## indium zinc oxide (amorphous, 2 In per 1 Zn), In atom (bonded to 4 O; 3.70 Å from the defect) at an O vacancy holding two H (charge 0; as two H on metals; the missing O was bonded to 4 In; nearest metals In at 1.7 Å, In at 2.4 Å, In at 2.4 Å, In at 2.8 Å and Zn at 3.7 Å)
DFT (r2SCAN) results
remark: such values missed their lab check, which had only other elements; a learned potential made the glass; includes a lasting rearrangement of the glass
quadrupole coupling C_Q of ¹¹⁵In: 325 MHz
field-gradient asymmetry η: 0.42

## amorphous In-Ga oxide (In:Ga = 2:1), In atom (bonded to 6 O; 3.89 Å from the defect) at an O vacancy (charge +2; the missing O was bonded to 4 In; nearest metals In at 1.8 Å, In at 2.3 Å, In at 2.5 Å, In at 2.8 Å and Ga at 3.5 Å)
DFT (r2SCAN) results
remark: such values missed their lab check, which had only other elements; a learned potential made the glass; includes a lasting rearrangement of the glass
quadrupole coupling C_Q of ¹¹⁵In: 188 MHz
field-gradient asymmetry η: 0.67

## indium gallium oxide (amorphous, 3 In per 1 Ga), In atom (bonded to 4 O and 1 H; to 5 O without the defect; 2.03 Å from the defect) at an O vacancy with one H 2.3 Å away (charge -1; as H on metal; the missing O was bonded to 4 In; the metals nearest to the vacant site are Ga at 1.6 Å, In at 2.2 Å, In at 2.3 Å, In at 2.6 Å and In at 3.7 Å)
LAK on r²SCAN geometries results
remark: such values missed their lab check, which had only other elements; a learned potential made the glass; it may ionize in a larger cell; metals trap two of the electrons, and in HSE06 such forms are almost never as stable as charge +1
quadrupole coupling C_Q of ¹¹⁵In: 284 MHz